[LAK on r2SCAN geometries] W-doped InGaZnO4 (R3m, 4% of Zn sites, 4.9×10²⁰ cm⁻³), Ga and Zn in different layers, q = 0 dopant with periodic images, r2SCAN lattice of the undoped host, site point group 3m, no SOC (remark: not checked against measurements): electron Fermi energy (EF − Ec) with the donors replaced by host atoms and their electrons compensated by jellium = 1.109 eV
[TASK on r2SCAN geometries] crystalline GaAlAs2 (P-4m2) with 3.4×10²⁰ cm⁻³ of Se impurities at 1.56% As-site occupancy, ordered alloy supercell, periodic charge-neutral doping, pristine r2SCAN lattice constants, SOC not included (remark: not checked against measurements; the sampled k-points may miss some valleys): electron Fermi energy (EF − Ec) with the donors replaced by host atoms and their electrons compensated by jellium = 0.367 eV
[DFT (r2SCAN)] crystalline Si3Ge (P-4m2) with 1.9×10²⁰ cm⁻³ of Te impurities at 0.521% Si-site occupancy, chemically ordered alloy, supercell of neutral dopants, mm2 dopant site with 2 Si and 2 Ge nearest neighbors, lattice constants from undoped r2SCAN, SOC not included (remark: not checked against measurements; another form is close in energy, and other methods may prefer it; the sampled k-points may miss some valleys): electron Fermi energy (EF − Ec) with the donors replaced by host atoms and their electrons compensated by jellium = 0.296 eV
[LAK on r2SCAN geometries] InN (P63mc) with O on 2.78% of the N sites (8.9×10²⁰ cm⁻³), periodic array of neutral dopants, at the undoped r2SCAN lattice, no spin-orbit coupling (remark: not checked against measurements): electron Fermi energy (EF − Ec) with the donors replaced by host atoms and their electrons compensated by jellium = 1.523 eV